B20 CoSi(001) / 7 atomic planes of N-terminated rock-salt TaN(111) / B20 CoSi(001) junction, listed from the bottom up, matched at 5:12:5 surface cells, strained by up to 2.7%, each crystal's close-packed rows turned from the last one's by 7° then 7° / r2SCAN (remark: an idealized interface; a layer is distorted or partly rebuilt; a lower structure may exist) / interlayer spacing at the TaN/top CoSi interface: 2.59 Å / d_min(N-Si) between the TaN and the top CoSi: 1.82 Å / d_min(N-Co) between the TaN and the top CoSi: 2.13 Å / d_min(Ta-Si) between the TaN and the top CoSi: 2.56 Å / d_min(Ta-Co) between the TaN and the top CoSi: 2.49 Å
fcc Ir(111) / 1 atomic plane of bcc Mo(110) / fcc Ir(111) junction, listed from the bottom up, matched at 15:14:15 surface cells, strained by up to 1.4%, each crystal's close-packed rows turned from the last one's by 11° then 11°, the two leads twinned / r2SCAN (remark: an idealized interface; a layer is distorted or partly rebuilt) / interlayer separation d (lower Ir/Mo): 2.18 Å / closest Ir–Mo contact between the molybdenum layer and the iridium below it: 2.67 Å
D022 Al3Nb(112) / 4 atomic planes of hcp Ru(0001) / D022 Al3Nb(112) junction, listed from the bottom up, matched at 3:13:3 surface cells, strained by up to 2.7%, each crystal's close-packed rows turned from the last one's by 19° then 19°, the two leads aligned / r2SCAN (remark: an idealized interface) / interlayer spacing (between the Ru and the upper Al3Nb): 2.25 Å / Ru–Al distance of closest approach between the Ru interlayer and the Al3Nb on top: 2.46 Å / Ru–Nb distance of closest approach between the Ru interlayer and the Al3Nb on top: 2.46 Å
the bcc Mo(110) / C40 VSi2(0001) junction, listed from the bottom up, matched at 10:4 surface cells, strained by up to 0.8%, each crystal's close-packed rows turned from the last one's by 4° / r2SCAN (remark: an idealized interface) / d_int between the lower Mo and the upper VSi2: 2.22 Å / shortest Mo–Si bond across the interface of lower Mo and upper VSi2: 2.54 Å / shortest Mo–V bond across the interface of lower Mo and upper VSi2: 2.59 Å
Ta-terminated rock-salt TaN(111) / Si-terminated fluorite CoSi2(111) junction, listed from the bottom up, matched at 13:9 surface cells, strained by up to 0.3%, each crystal's close-packed rows turned from the last one's by 14° / r2SCAN (remark: an idealized interface) / interlayer spacing (between the lower TaN and the upper CoSi2): 2.02 Å / minimum distance between N in the bottom TaN layer and Si in the top CoSi2 layer: 3.18 Å / minimum distance between N in the bottom TaN layer and Co in the top CoSi2 layer: 3.54 Å / minimum distance between Ta in the bottom TaN layer and Si in the top CoSi2 layer: 2.43 Å / minimum distance between Ta in the bottom TaN layer and Co in the top CoSi2 layer: 2.76 Å
Cu(111)/Al(111) interface between fcc Cu and fcc Al, listed from the bottom up, matched at 9:7 surface cells, strained by up to 0.7%, each crystal's close-packed rows turned from the last one's by 19° / r2SCAN (remark: an idealized interface) / vertical distance between the facing atomic planes of Cu below and Al above: 2.16 Å / closest Cu–Al contact between the copper below and the aluminum above: 2.38 Å
the hcp Ru(0001) / Ti-terminated C49 TiSi2(010) junction, listed from the bottom up, matched at 12:6 surface cells, strained by up to 1.8%, each crystal's close-packed rows turned from the last one's by 14° / r2SCAN (remark: an idealized interface) / d_int between the lower Ru and the upper TiSi2: 2.15 Å / shortest Ru–Si bond across the interface of lower Ru and upper TiSi2: 2.47 Å / shortest Ru–Ti bond across the interface of lower Ru and upper TiSi2: 2.39 Å
hcp Ru(0001) / 7 atomic planes of N-terminated WC-type TaN(0001) / hcp Ru(0001) junction, listed from the bottom up, matched at 16:13:16 surface cells, strained by up to 1.4%, each crystal's close-packed rows turned from the last one's by 14° then 14° / r2SCAN (remark: an idealized interface) / spacing between the terminal TaN plane and the first plane of the upper Ru: 1.80 Å / shortest interfacial N-Ru distance, TaN to top Ru: 1.98 Å / shortest interfacial Ta-Ru distance, TaN to top Ru: 2.99 Å
Si-terminated fluorite CoSi2(111) / Si-terminated fluorite NiSi2(111) junction, listed from the bottom up, strained by up to 0.7%, close-packed rows parallel / r2SCAN (remark: an idealized interface) / interlayer spacing (between the lower CoSi2 and the upper NiSi2): 1.55 Å / shortest Si-Si distance (between the lower CoSi2 and the upper NiSi2): 2.68 Å / minimum distance between Si in the bottom CoSi2 layer and Ni in the top NiSi2 layer: 2.40 Å / minimum distance between Co in the bottom CoSi2 layer and Si in the top NiSi2 layer: 2.23 Å / minimum distance between Co in the bottom CoSi2 layer and Ni in the top NiSi2 layer: 3.78 Å
MnP-type NiSi(010) / 4 atomic planes of bcc Ta(110) / bcc W(110) junction, listed from the bottom up, matched at 3:11:12 surface cells, strained by up to 0.9%, each crystal's close-packed rows turned from the last one's by 7° then 29° / r2SCAN (remark: an idealized interface; a lower structure may exist) / interlayer spacing (between the lower NiSi and the Ta): 2.14 Å / shortest distance from Si atoms in the lower NiSi to Ta atoms in the tantalum layer: 2.58 Å / shortest distance from Ni atoms in the lower NiSi to Ta atoms in the tantalum layer: 2.49 Å
the fcc Cu(111) / one sheet of graphene / fcc Cu(111) junction, listed from the bottom up, strained by up to 1.3%, close-packed rows parallel, the two leads aligned, taking the sheet's zigzag rows / r2SCAN+rVV10 (remark: an idealized interface) / interlayer spacing (between the graphene and the upper Cu): 3.23 Å / shortest C-Cu distance (between the graphene and the upper Cu): 3.23 Å
hcp Ru(0001) / ZrAl(001) (CrB type) junction, listed from the bottom up, matched at 8:3 surface cells, strained by up to 2.8%, each crystal's close-packed rows turned from the last one's by 9° / r2SCAN (remark: an idealized interface) / d_int between the lower Ru and the upper ZrAl: 2.16 Å / shortest Ru–Al bond across the interface of lower Ru and upper ZrAl: 2.51 Å / shortest Ru–Zr bond across the interface of lower Ru and upper ZrAl: 2.49 Å